amorphous InGaZnO4 of low density (5.24 g/cm³), In atom (bonded to 6 O; 3.98 Å from the defect) at interstitial H (charge -1; as a hydroxyl; nearest metals Zn at 2.4 Å, Ga at 2.6 Å, In at 2.6 Å, In at 2.7 Å and Ga at 2.9 Å) by HSE06 on r2SCAN geometries (remark: such values missed their lab check, which had only other elements; a learned potential made the glass; metals trap two of the electrons, and in HSE06 such forms are almost never as stable as charge +1) → ¹¹⁵In quadrupolar coupling constant C_Q -289 MHz